DFT results

| formula | symmetry | case | theory | result |
|---|---|---|---|---|
| Ga2AlBN4 | Pm | -3% biaxial strain in the (001) plane, other dimensions held | GGA-PBEsol | theoretical smallest direct gap 2.229 eV |
| ScCu2AlO4 | P-3m1 | - | GW (G₀W₀@PBE) | theoretical band gap 3.0 eV |
| ZrHf3Si4 | Pm | +2.4% biaxial strain in the (001) plane, other dimensions held | GGA-PBEsol | density of electronic states g(E) within roughly 0.2 eV on either side of the Fermi level 0.244 states/eV per atom |
| zinc-blende HfC | - | at 8 GPa | HSE06@PBE | theoretical band gap 0.8 eV |